Ag1 As2 Na5 S8 (Pm, no. 6) by HSE06 (remark: doubtful: it includes the strain energy of another functional's geometry) → energy of mixing from Ag3AsS4 and Na3AsS4 in the Pmn21 structure 6.905 meV/atom